Simulation summary

Compound; Symmetry; System; Functional; Remark; Specific surface energy [J m⁻²]
Li2ZrO3; Cmmm; (100) surface, 4.2 Å film; HSE06 hybrid DFT; -; 0.74
La2SnO5; Pbam; (010) surface, 9.7 Å film; r2SCAN meta-GGA; -; 1.36
MgScCuZn; F-43m; (110) surface, thickness t = 6.8 Å; r2SCAN meta-GGA; -; 1.34
CaMgAu2; P4/mmm; (110) surface, 4.8 Å film; r²SCAN+SOC; doubtful: it includes the strain energy of another functional's geometry; 0.75
Hf2CrN3; Immm; (001) surface, thickness t = 4.6 Å; HSE06 hybrid DFT; doubtful: it includes the strain energy of another functional's geometry; 3.15
Fe2CoPtNi2; P4mm; (110) surface, thickness t = 7.3 Å; DFT (PBEsol); -; 2.49
CdGa2SnO6; C2/c; (001) surface, thickness t = 11.1 Å; DFT (PBEsol); -; 1.10
SrLa2; P-3m1; (10-10) surface, 9.8 Å film; HSE12s; doubtful: it includes the strain energy of another functional's geometry; 0.65